Simulation summary

single-silanol-terminated (101) surface of α-cristobalite SiO₂ with a hydroxyl density of 4.9 nm⁻², etch step H(g) → H (on the site's own Si), with the surface's Si-C parted (the first reaction of H• near the Si-O back bond of (*CH2)2(*O)SiF; CH2 in place of two of the site's O neighbours), 1.63 nm² cell | r2SCAN+rVV10 | newly formed Si–H bond distance in the product state 1.47 Å